Palladium substituting for ruthenium in VRuCoSi3 in R3m (sublattice concentration 1/4) was studied in DFT (LDA), where its D(E) averaged from about 0.4 eV below to about 0.4 eV above EF equals 0.624 states/eV per atom.

Hf3ZrSe7Te in P3m1 was studied in DFT-r2SCAN, where its D(E) averaged from about 0.4 eV below to about 0.4 eV above EF equals 0.164 states/eV per atom.

A neutral Zn vacancy (site 1 of 5) in Sr2Zn7In in P-4m2 (30-atom cell) was studied in r²SCAN+D4, where its D(E) averaged from about 0.4 eV below to about 0.4 eV above EF equals 0.458 states/eV per atom.

Within r²SCAN+rVV10, cadmium substituting for aluminum in Ac2VAlO6 in Fm-3m (sublattice concentration 1/4) (remark: doubtful: the run may have ended in a false, metastable or unconverged electronic or spin state) is found to have a D(E) averaged from about 0.4 eV below to about 0.4 eV above EF of 0.280 states/eV per atom and a spin polarization around the Fermi energy of 100 %.

A neutral magnesium interstitial in MgAg5Zn in P4/mmm (28-site supercell) was studied in DFT-HSE06, where its D(E) averaged from about 0.4 eV below to about 0.4 eV above EF equals 0.258 states/eV per atom.

Within DFT-r2SCAN, bismuth substituting for tin (site 3 of 3) in Ru5Sn7 in I4mm (x_Bi = 14.3%) (remark: doubtful: the average over energy may be far from the value at the Fermi level itself, and can even change the other way) is found to have a D(E) averaged from about 0.4 eV below to about 0.4 eV above EF of 0.655 states/eV per atom.

Within DFT (LDA), zinc substituting for nickel (next to 8 Ni and 4 V) in V4Ni5 in I4/mmm (sublattice concentration 1/15) is found to have a D(E) averaged from about 0.4 eV below to about 0.4 eV above EF of 1.143 states/eV per atom.

Within HISS, RhPt5In2 in Pbam is found to have a D(E) averaged from about 0.4 eV below to about 0.4 eV above EF of 0.549 states/eV per atom.

Within SOGGA, a neutral S vacancy (next to 1 Ni and 2 Ta) in a sheet of NiTa2S6 (27-atom cell) is found to have a D(E) averaged from about 0.4 eV below to about 0.4 eV above EF of 0.273 states/eV per atom.

Within WC, a neutral Ru-on-Ta antisite in TaRu5 in C2/c (36-atom cell) is found to have a D(E) averaged from about 0.4 eV below to about 0.4 eV above EF of 1.015 states/eV per atom.

Within DFT (LDA), Mn2GeS4 in Fd-3m is found to have a D(E) averaged from about 0.4 eV below to about 0.4 eV above EF of 0.562 states/eV per atom and a spin polarization around the Fermi energy of 16.14 %.

Germanium substituting for antimony in Sc4BiSb2 in I-42d (sublattice concentration 1/8) was studied in optB88-vdW, where its D(E) averaged from about 0.4 eV below to about 0.4 eV above EF equals 0.972 states/eV per atom.

Within optPBE-vdW, tin substituting for aluminum in Mg3Pt3Al2 in P6_3/mcm (sublattice concentration 1/8) is found to have a D(E) averaged from about 0.4 eV below to about 0.4 eV above EF of 0.345 states/eV per atom.

Within HISS, cadmium substituting for zinc (site 1 of 3) in Sr2Ag3Zn4Sn in C222 (sublattice concentration 1/12) is found to have a D(E) averaged from about 0.4 eV below to about 0.4 eV above EF of 0.378 states/eV per atom.

VPd9Sn2 in P4/mmm was studied in AM05, where its D(E) averaged from about 0.4 eV below to about 0.4 eV above EF equals 0.593 states/eV per atom, its spin polarization around the Fermi energy equals 41.34 % and its maximum site-projected spin moment equals 1.038 μB.

SrLa2InN in P4/mmm was studied in OFR2, where its D(E) averaged from about 0.4 eV below to about 0.4 eV above EF equals 0.576 states/eV per atom.

Within DFT-PBEsol, Hf substituting for Zr (site 3 of 3) in ZrNbCN in P3m1 (16.7% Hf) is found to have a D(E) averaged from about 0.4 eV below to about 0.4 eV above EF of 0.286 states/eV per atom.

Tin substituting for silicon in Zr2Si in I4/mcm (sublattice concentration 1/8) was studied in DFT-HSE06, where its D(E) averaged from about 0.4 eV below to about 0.4 eV above EF equals 0.390 states/eV per atom.

La substituting for Sr in SrPdSb in I41md (1 in 10) was studied in DFT-PBEsol, where its D(E) averaged from about 0.4 eV below to about 0.4 eV above EF equals 0.434 states/eV per atom.

Within DFT-r2SCAN, YbNiSb in F-43m (remark: 4f moments left out) is found to have a D(E) averaged from about 0.4 eV below to about 0.4 eV above EF of 0.917 states/eV per atom and a maximum site-projected spin moment of 0.000 μB.

Silicon substituting for aluminum in Fe5Al in P4/mmm (sublattice concentration 1/4) was studied in DFT-r2SCAN (remark: doubtful: it relaxed to a cell whose proportions differ from the given one's by over 8%), where its D(E) averaged from about 0.4 eV below to about 0.4 eV above EF equals 0.575 states/eV per atom, its spin polarization around the Fermi energy equals -44.83 %, its net spin magnetic moment per cell equals 50.25 μB and its maximum site-projected spin moment equals 2.843 μB.

Aluminum substituting for gallium (5-fold site) in Ca2Pt4AgGa3 in P-4m2 (sublattice concentration 1/12) was studied in r²SCAN+SOC, where its D(E) averaged from about 0.4 eV below to about 0.4 eV above EF equals 0.351 states/eV per atom.

Within DFT-PBEsol, cobalt substituting for nickel (site 2 of 5) in NbMoNi14 in P4/mmm (sublattice concentration 1/28) is found to have a D(E) averaged from about 0.4 eV below to about 0.4 eV above EF of 1.291 states/eV per atom, a spin polarization around the Fermi energy of -27.78 %, a net spin magnetic moment per cell of 6.372 μB and a maximum site-projected spin moment of 1.892 μB.

Within WC, a neutral missing titanium atom (10-fold site) in Ti2RhNiSb2 in R3m (24-site supercell) is found to have a D(E) averaged from about 0.4 eV below to about 0.4 eV above EF of 0.124 states/eV per atom.